Calculated properties

HSE06 hybrid DFT gives CoCuAl4 (R-3m) an E_f of -0.15 eV per atom.
r2SCAN-L predicts that rhombohedral KAlC2O6 (#148) has an E_f of -2.03 eV per atom.
DFT (PBEsol) predicts that TlAl3P4 (P3m1) has an E_f of -0.34 eV per atom.
optB86b-vdW gives orthorhombic Hf2NiAl (#25) an E_f of -0.29 eV per atom.
GAM gives tetragonal MoCo2B2 (#139) an E_f of -0.34 eV per atom.
DFT (PBEsol) gives orthorhombic CdHgZnTe3 (#25) an E_f of -0.30 eV per atom.
PET-OMat-S (machine-learned potential) gives tetragonal VNi6Sn (#123) an E_f of -0.21 eV per atom.
r2SCAN meta-GGA predicts that orthorhombic Cs2Mg3SiAs4 (#21) has an E_f of -0.73 eV per atom.
SevenNet-0 (machine-learned potential) gives tetragonal Hg2SnGeAs4 (#121) an E_f of 0.00 eV per atom.
rev-vdW-DF2 gives BaGaAlSe4 (P4/nbm) an E_f of -1.22 eV per atom.
HSE06 hybrid DFT gives Ta2V3W (R-3m) an E_f of -0.23 eV per atom.
PET-OMAD-S (machine-learned potential) predicts that rhombohedral Sn6CSi3 (#160) has an E_f of 0.34 eV per atom.
rSCAN gives monoclinic Pb4Br4ICl3 (#8) (remark: doubtful: it includes the strain energy of another functional's geometry) an E_f of -1.20 eV per atom.
MACE-MPA-0 (machine-learned potential) gives tetragonal Ta2Au (#129) an E_f of -0.11 eV per atom.
DFT (PBEsol) predicts that orthorhombic BaSrZnAs2 (#36) has an E_f of -0.98 eV per atom.
r2SCAN+D3(BJ) predicts that monoclinic C2SbO3 (#12) has an E_f of -0.90 eV per atom.